Simulation summary

[DFT (r2SCAN)] Mn at the Σ7 (111) twist grain boundary in fcc Cu, Cu-site substitution, solute areal density 2.58 nm⁻² (remark: the solute changed the boundary's structure): shortest Mn-Cu distance = 2.47 Å, Bader charge of the Mn solute = 0.70 e, expansion normal to the boundary, relative to the clean one = 0.04 Å, magnetic moment of the Mn solute = 3.89 μB